HSE06 run on La₄GeAsTe₂ (space group P2/m) finished: B0 = 61 GPa
PBEsol run on La3Pd4Zn4 (space group Immm) finished: B0 = 91 GPa
PBEsol run on BaPbZr₂O₆ (space group Amm2) finished: B0 = 142 GPa
r²SCAN run on LaIr₂Ga₂ (space group I4/mmm) finished: B0 = 127 GPa